crystal, system, theory, lattice constant a [Å], lattice constant c [Å], density [g/cm³], mean distance to the nearest neighbour [Å], shortest distance from B to another atom [Å], experimental value
α-B2O3, P3121 before optimization, GGA-PBEsol, 4.351, 8.340, 2.536, 1.372, 1.369, "a = 4.336, c = 8.34 Å, density 2.56 g/cm³ (B2O3-I (hexagonal))"